According to r2SCAN with HSE06 band edges, the Lu–InGaAs2(110) interface (remark: this method failed a lab check: a barrier's change between two contacts on one III–V crystal; this method failed a lab check: a barrier's change between two nitrides or other such compounds on Si or Ge) has a barrier height Φ_Bn of -0.14 eV and a barrier height Φ_Bp of 0.66 eV.
At the r2SCAN with hybrid band edges level, amorphous Nb0.7La0.3O2.2 on AlGaAs2 (remark: a learned potential made the glass; this method failed its lab check) shows an electron tunneling barrier of 0.175 eV.
At the r2SCAN+rVV10 with HSE06 band edges level, NbAs(101) (I41md) on top of PdSe2(001) (Pbca) (remark: this method failed a lab check: a barrier's change between two metals on one substrate) shows a barrier height Φ_Bn of 0.29 eV.
According to r2SCAN+rVV10 with HSE06 band edges, TiAl(101) in contact with α-silicon nitride-type Si3N4(10−10) has a barrier height Φ_Bn of 3.50 eV.
At the r2SCAN+rVV10 with HSE06 band edges level, WN(10-12) (P-6m2) on top of KMgH3(100) (Pm-3m) (remark: this method failed a lab check: a barrier's change between two metals on one substrate) shows a barrier height Φ_Bn of 1.28 eV and a barrier height Φ_Bp of 2.34 eV.
According to r2SCAN with hybrid band edges, an a-Ti0.9Nb0.1O2.05 gate dielectric on GaN (remark: a learned potential made the glass; this method failed a lab check: barrier for electrons) has an electron tunneling barrier of 0.786 eV.
At the r2SCAN+rVV10 with HSE06 band edges level, the CoSi2(111)–monolayer Bi2Se3 interface (remark: this method failed a lab check: a barrier's change between two contacts, against spectra) shows a barrier height Φ_Bn of -0.49 eV.
According to r2SCAN with HSE06 band edges, the ScAg4–F-terminated diamond(001) interface (remark: this method failed its lab check) has a barrier height Φ_Bn of 0.37 eV.
At the r2SCAN+rVV10 with HSE06 band edges level, the TiTe2–monolayer Bi2Te3 interface (remark: this method failed a lab check: a barrier's change between two contacts, against spectra) shows a barrier height Φ_Bn of -0.212 eV and a barrier height Φ_Bp of 0.65 eV.
According to r2SCAN+rVV10 with HSE06 band edges, Cr(110) on SiO2(111) (α-cristobalite structure) has a barrier height Φ_Bn of 2.98 eV. As measured, Cr on SiO2 (amorphous) has a Schottky barrier for electrons of 3.27 eV (film, 298 K, photoemission).
According to r2SCAN+rVV10 with HSE06 band edges, NiS(11-20) (R3m) on top of GdVO4(110) (I41/amd) (remark: this method failed a lab check: a barrier's change between two metals on one substrate; 4f levels left out) has a barrier height Φ_Bn of 0.90 eV and a barrier height Φ_Bp of 3.56 eV.
At the r2SCAN+rVV10 with HSE06 band edges level, Immm Ti3B4(001) on Fm-3m HfO2(111) (remark: this method failed a lab check: a barrier's change between two metals on one substrate) shows a barrier height Φ_Bn of 0.96 eV.